DFT results

r²SCAN gives a freestanding 2.27 nm thick membrane with (110) surface orientation, made of MoSi2 [I4/mmm, tetragonal] (number of atomic layers: 10, T: 300 K, transport axis: [1-1-1]) (remark: not checked against measurements) a conductance per unit width in the ballistic limit (Fermi energy shifted by -0.2 eV) of 5.14 G₀/nm, a conductance per unit width in the ballistic limit (Fermi energy shifted by -0.1 eV) of 5.19 G₀/nm, a conductance per unit width in the ballistic limit (Fermi energy shifted by +0.1 eV) of 8.04 G₀/nm and a conductance per unit width in the ballistic limit (Fermi energy shifted by +0.2 eV) of 7.45 G₀/nm.

HSE06 gives a nearest-neighbor N_B–H_i pair in h-BN [P6_3/mmc, hexagonal] (at the measured lattice, charge -2, spin 1/2, about C1 symmetry, nucleus: B with 4 N at 1.48 to 1.51 Å, 1.5 Å from the atom with the most spin) (remark: in a test radical the isotropic part was over 25% off the all-electron value) a principal ¹¹B hyperfine coupling constant of smallest magnitude of -8.25 MHz, a middle ¹¹B hyperfine tensor eigenvalue (ordered by magnitude) of -13.8 MHz, a boron-11 HFC principal value (largest in magnitude) of -16.4 MHz and a core-polarization correction to the ¹¹B Fermi-contact hyperfine coupling of 0.69 MHz.

r²SCAN on HSE06 geometries predicts that the Rh_Hf defect in HfO4Zr [Pc, monoclinic] (polar orthorhombic phase, Hf and Zr in alternate (001) planes, charge 0, spin 1/2, about C1 symmetry, nucleus: Zr with 7 O at 2.08 to 2.30 Å, 3.65 Å from the atom with the most spin) has a site spin magnetisation (Voronoi-cell integration) of 0.003 electrons.

r²SCAN predicts that a Zn atom (bonded to 4 O; 2.19 Å from the defect) at an O vacancy holding one H (charge +1; as H on metal; the missing O was bonded to 4 Zn; nearest metals Zn at 1.9 Å, Zn at 1.9 Å, Zn at 1.9 Å, Zn at 2.2 Å and Ga at 3.4 Å) in amorphous In-Ga-Zn oxide (In:Ga:Zn = 5:1:6) (remark: such values missed their lab check; a learned potential made the glass) has a ⁶⁷Zn NQCC (C_Q) of 34.2 MHz and a η (EFG) of 0.17.